First-principles data

Compound & Space group & Method & ΔH$_{f}$ [eV atom⁻¹] \\
\hline
tetragonal calcium zinc silicide (CaZn$_{4}$Si$_{3}$) & P4/mmm & r2SCAN meta-GGA & -0.17 \\
tetragonal indium bismuth arsenide (In$_{2}$BiAs) & I$\bar{4}$2d & r2SCAN+rVV10 & -0.18 \\
orthorhombic intermetallic ZrCo$_{5}$Ga$_{7}$ & Imm2 & r2SCAN meta-GGA & -0.25 \\
monoclinic Cl2 Ga2 I6 Mn1 & C2/m & r2SCAN+U+rVV10 & -0.81 \\